bare C-type (bixbyite) In2O3(111), etch step *In + *OH + HF(g) → *In-F + H2O(g) (HF turning OH into H2O; once the site has reacted with 1 HF), in-plane cell area of 1.78 nm²; r²SCAN+rVV10; ZPE correction to the activation energy from the adsorbed state: -0.01 eV; zero-point energy difference, transition state minus isolated reactants: 0.04 eV; ZPE(adsorbed reactant state) − ZPE(separated reactants): 0.06 eV; ΔZPE of reaction (isolated reactants to isolated products): 0.01 eV
Mn at the coincidence interface of Rh(111) with O-terminated α-quartz SiO2(0001), one solute atom per 0.81 nm², matched at 13:4 surface cells, rotated by 13.9°, SiO2 strained by -1.5% and -1.5%; GGA-PBEsol (remark: not checked against measurements; an idealized interface, with no sites tried inside the SiO2); lowest segregation energy, referenced to a substitutional site in bulk Rh (negative values favour segregation): -1.59 eV
EtSH adsorbed on AlN(0001), with three F for every four top Al atoms, molecular adsorption, coverage 1.00 nm⁻²; r²SCAN+rVV10 (remark: the slab has an unscreened polarization field; a bond of the surface opens); length of the shortest adsorbate-to-surface S-Al bond: 2.39 Å; min. d(H···F), H-bond with the adsorbed molecule's S-H as the donor: 1.85 Å; largest S-C bond length change, adsorbed minus free molecule: 0.022 Å; largest C-H bond length change, adsorbed minus free molecule: 0.015 Å; largest S-H bond length change, adsorbed minus free molecule: 0.014 Å
h-BN, V_N, M_tot = 1 μ_B at q = 0, M_tot = 0 μ_B at q = -1; HSE; charge-state transition level (0/-) referenced to the VBM: 4.28 eV; charge-state transition level (0/-) under the CBM: 1.26 eV
NbN [P-6m2], Os migration by the interstitial mechanism; optB86b-vdW on r²SCAN geometries (remark: not checked against measurements); migration barrier within the (001) plane: 1.28 eV; barrier to long-range 3D migration: 2.48 eV; formation energy of the highest transition state for Os migration, referenced to bulk Os: 13.03 eV
a free-standing (001) film of 6 cation layers cut from antipolar orthorhombic (Pbca) ZrO2, indexed on a 10.1 × 5.3 × 5.1 Å cell, bare, doped with 1 Ge for Zr per 53 Å² cell, dopants in the second cation layer; one-shot HSE06 on r²SCAN+rVV10 orbitals and geometries (remark: not checked against measurements; the k-mesh can miss a band edge); ionization energy of the surface near the dopants: 8.41 eV; ionization energy (IE) on the side opposite the dopants: 7.44 eV; electron affinity (E_vac − E_C), near-dopant face: 3.63 eV; surface electron affinity on the side of the slab furthest from the dopant atoms: 2.66 eV; calculated bandgap (counting any surface states): 4.8 eV
N vacancy near the interface of SiO2 on Si3N4 (model 2), site in the amorphous Si3N4 film, 2.2 Å off interface 2, CN = 3 (Si); HSE (remark: one site in one model; a metastable level; this method missed its lab check); (+1/0) charge transition level above the a-Si3N4 VBM: 3.08 eV; (+1/0) charge transition level below the CBM of amorphous Si3N4: 1.36 eV; (+1/0) charge transition level above the a-SiO2 VBM: 5.70 eV; (+1/0) charge transition level below the CBM of amorphous SiO2: 1.77 eV; (0/-1) charge transition level above the a-Si3N4 VBM: 2.60 eV; (0/-1) charge transition level below the CBM of amorphous Si3N4: 1.85 eV
monoclinic HfO2, In_Hf-H_i, charge -1, spin 1/2, about C1 symmetry, nucleus: In with 7 O at 2.09 to 2.37 Å, part of the defect, 4.22 Å from the atom with the most spin; PBEsol on HSE06 geometries (remark: this charge is never the stable one; the isotropic part lacks core polarization); ¹¹⁵In isotropic hyperfine constant: 4.61 MHz; anisotropic ¹¹⁵In hyperfine interaction constant b (A∥ = a + 2b): 0.26 MHz
amorphous In-Ga-Zn-O (In:Ga:Zn = 1:1:2), In atom (neighbours O at 2.07, 2.12, 2.12, 2.18 and 2.18 Å; nearest metal Zn at 2.91 Å; 4.66 Å from the defect) at an O vacancy with one H 3.4 Å away (charge 0; as H on metal; the missing O was bonded to 1 Ga and 3 Zn; the metals nearest to the vacant site are Zn at 1.8 Å, Ga at 1.8 Å, Zn at 2.9 Å, Zn at 3.4 Å and Zn at 3.4 Å); LAK on r²SCAN geometries (remark: not checked against measurements; a learned potential made the glass; the isotropic part lacks core polarization; this form is never the stable one in HSE06); isotropic hyperfine parameter a for In-115: 42.5 MHz; ¹¹⁵In hyperfine interaction along the principal axis of weakest coupling: 39.6 MHz; principal hyperfine parameter A_ii of ¹¹⁵In (second largest in magnitude): 40.2 MHz; ¹¹⁵In HFCC (largest-magnitude principal component): 47.6 MHz
Mo3Al [Pm-3n, #223], Ti_Al; r²SCAN (remark: not checked against measurements); solution energy of Ti relative to bulk Ti and bulk Al: 0.91 eV
cubic Y2O3 [Ia-3], Al on Y's site next to Ge on Y's site, charge -1, on the Y site with 6 O at 2.25 to 2.33 Å and the Y site with 6 O at 2.28 Å, atom: Ge with 3 O at 1.90 to 2.04 Å, part of the defect; HSE06 ΔSCF on r²SCAN geometries (remark: such values missed their lab check); Ge 2p binding energy minus that of germanium substituting for yttrium in charge state +1: -2.02 eV
gaseous Ge(iPr)Cl3, name: trichloro(isopropyl)germane; binary-encounter-Bethe (BEB) theory on G0W0 levels//ωB97X-D3(BJ) (remark: not checked against measurements); ionization rate constant K_iz for Maxwellian electrons at T_e = 2 eV: 3.4e-16 m³/s; ionization rate constant K_iz for Maxwellian electrons at T_e = 3 eV: 3.5e-15 m³/s; ionization rate constant K_iz for Maxwellian electrons at T_e = 5 eV: 2.6e-14 m³/s; ionization rate constant K_iz for Maxwellian electrons at T_e = 10 eV: 1.5e-13 m³/s
Ge [Fd-3m, #227], interstitial cobalt atom at a 30° Shockley partial dislocation, Burgers vector 1/6⟨112⟩, line along ⟨110⟩, glide plane (111), core structure: glide set, with its core atoms paired along the line, one defect per 16.1 Å of line; HSE06 on r²SCAN geometries (remark: the same calculation in r2SCAN missed its lab check in Si; an electronic state is unsure); dislocation binding energy for a Fermi level 0.11 eV above the valence band maximum, positive if attractive: 0.23 eV; dislocation binding energy for a Fermi level 0.61 eV above the valence band maximum, positive if attractive: 0.26 eV
sphalerite (ZnS), H_i, M_tot = 1 μ_B at q = 0, M_tot = 0 μ_B at q = -1; DD-r²SCAN + one-dimensional multiphonon theory with HSE06 coupling (remark: one charge is never the lowest (negative U); such values missed their lab check badly, and real capture can be far faster); direct multiphonon electron capture cross-section at 300 K, charge state 0: 3e-20 cm²
amorphous In-Ga-Zn-O (In:Ga:Zn = 1:4:1), O atom (of a hydroxyl; neighbours Ga at 2.03 Å (which has 5 O), Ga at 2.06 Å (5 O), In at 2.49 Å (5 O); H at 0.983 Å; 0.98 Å from the defect) at interstitial H (charge -1; as a hydroxyl; nearest metals Ga at 2.4 Å, Ga at 2.5 Å, Ga at 2.6 Å, Ga at 3.0 Å and In at 3.1 Å); HSE06 ΔSCF on r²SCAN geometries (remark: a learned potential made the glass; metals trap two of the electrons, and in HSE06 such forms are almost never as stable as charge +1; without the cell's charged background, about 0.2 eV higher per unit of positive charge); ΔE_B(O 1s) with respect to the pristine-film O average: 1.32 eV
Ga2O3 in the amorphous state, O atom (bonded to 3 Ga; 3.60 Å from the defect) at interstitial H (charge -1; as H on metal; nearest metals Ga at 1.6 Å, Ga at 2.0 Å, Ga at 2.7 Å, Ga at 2.9 Å and Ga at 2.9 Å); r²SCAN (remark: not checked against measurements; a learned potential made the glass; usually not the lowest form at this charge; without the cell's charged background, about 0.2 eV higher per unit of positive charge; with the core hole its sign may differ); ΔE_B(O 1s, initial state) with respect to the pristine-film O average: -0.31 eV; O 1s BE shift (initial state only, same atom, defective minus pristine): -0.21 eV